Simulation summary

With DFT (r2SCAN), we obtain for CdHg<sub>2</sub> in I4/mmm an absorption of a small sphere in water (400 to 700 nm) of 13 μm²/μm³ and an absorption of a small sphere in water (700 to 1350 nm) of 2.9 μm²/μm³.
With DFT (r2SCAN), we obtain for InPtRhSc in I-4m2 an absorption of a small sphere in water (400 to 700 nm) of 18 μm²/μm³ and an absorption of a small sphere in water (700 to 1350 nm) of 4.3 μm²/μm³.
Calculations on Nb<sub>2</sub>PtS<sub>5</sub> in C2/m with DFT (r2SCAN) yield an absorption of a small sphere in water (400 to 700 nm) of 8.6 μm²/μm³ and an absorption of a small sphere in water (700 to 1350 nm) of 5.7 μm²/μm³.
With DFT (r2SCAN), we obtain for CuGaIrRh in F-43m an absorption of a small sphere in water (400 to 700 nm) of 17 μm²/μm³ and an absorption of a small sphere in water (700 to 1350 nm) of 6.7 μm²/μm³.
With DFT (r2SCAN), we obtain for NiPt in Pmmn an absorption of a small sphere in water (400 to 700 nm) of 13 μm²/μm³ and an absorption of a small sphere in water (700 to 1350 nm) of 3.0 μm²/μm³.
Calculations on CaGaY in P6<sub>3</sub>/mmc with DFT (r2SCAN) yield an absorption of a small sphere in water (400 to 700 nm) of 19 μm²/μm³ and an absorption of a small sphere in water (700 to 1350 nm) of 4.0 μm²/μm³.
With DFT (r2SCAN), we obtain for NiRhSc in Imma an absorption of a small sphere in water (400 to 700 nm) of 13 μm²/μm³ and an absorption of a small sphere in water (700 to 1350 nm) of 3.8 μm²/μm³.
Calculations on AsSiTe<sub>2</sub>Y<sub>4</sub> in P2/m with r²SCAN+rVV10 yield an absorption of a small sphere in water (400 to 700 nm) of 13 μm²/μm³ and an absorption of a small sphere in water (700 to 1350 nm) of 6.0 μm²/μm³.
Calculations on orthorhombic Ag2AuTe3 in Immm with DFT (r2SCAN) yield an absorption of a small sphere in water (400 to 700 nm) of 26 μm²/μm³ and an absorption of a small sphere in water (700 to 1350 nm) of 2.5 μm²/μm³.
With DFT (r2SCAN), we obtain for CoMn<sub>3</sub>Ti<sub>2</sub> in R-3m an absorption of a small sphere in water (400 to 700 nm) of 14 μm²/μm³ and an absorption of a small sphere in water (700 to 1350 nm) of 4.7 μm²/μm³.
With DFT (r2SCAN), we obtain for Al<sub>2</sub>Cr<sub>3</sub>V in P4mm an absorption of a small sphere in water (400 to 700 nm) of 9.7 μm²/μm³ and an absorption of a small sphere in water (700 to 1350 nm) of 3.7 μm²/μm³.
Calculations on Ca2In3Ge2 in Cmmm with DFT (r2SCAN) yield an absorption of a small sphere in water (400 to 700 nm) of 19 μm²/μm³ and an absorption of a small sphere in water (700 to 1350 nm) of 4.2 μm²/μm³.